Simulation summary

PBE+D3(BJ) run on α-LiAlO2 finished: harmonic mean of the directional hole effective masses = 1.834 m_0
SevenNet-0 (machine-learned potential) run on SiO2 (P6_222, no. 180) finished: energy relative to the C2221 phase = 8.80 meV per atom